DFT results

formula, space group, observed, theory, remark, net magnetic moment μ [μ_B/atom]
VCoLi2O4, Pc, -, r2SCAN+rVV10, -, 0.25
IrRhTe4, Pmn21, -, r²SCAN, -, 0.00
BiGdI5Br, P-1, -, r2SCAN+rVV10, the magnetic order is undecided, 0.88
MnO, P63/mmc, -, r2SCAN+U+rVV10, -, 0.00
CdCaCs4O4, P21212, -, r²SCAN, -, 0.00
NaCs2Sb, Cmcm, -, PBE, -, 0.00
CuLuS2, R-3m, -, r2SCAN+rVV10, -, 0.00
InSbO2, Imma, -, HSE06+D3, -, 0.00
Sr2CuPdO4, P21/m, -, r2SCAN+rVV10, -, 0.00
elpasolite AlLiNa2H6, -, -, PBEsol, -, 0.00
VNa3O4, I-42m, -, r²SCAN, -, 0.00
spinel MgIn2O4, Fd-3m, -, PBEsol, -, 0.00
Cu3Mn4ThO12, Im-3, "saturation moment per atom 0.645 μB (distorted perovskite, NaMn7O12 type, 4.2 K, magnetisation isotherms)", r²SCAN, -, 0.55
Be2AlB2, I4/mmm, -, r²SCAN, -, 0.00
Co9H, P-3m1, -, r²SCAN, -, 1.58
CoCuF6, C2/m, -, r2SCAN+U, -, 0.00
Pt4Y5Lu, P4/mbm, -, r²SCAN, -, 0.00
Pd2BaAs4, I4/mmm, -, r²SCAN, -, 0.00
Bi4OSe2, R-3m, -, r2SCAN+rVV10, -, 0.00
CdI2-type VI2, P-3m1, -, r²SCAN, -, 0.00
PbCd3K2, P63/mmc, -, PBE, -, 0.00
Ir2FeHf, Fm-3m, -, r²SCAN, -, 1.13
Nb2N, P-3m1, -, r2SCAN+rVV10, -, 0.00
Cd3K5Rb5O8, P1, -, r²SCAN, -, 0.00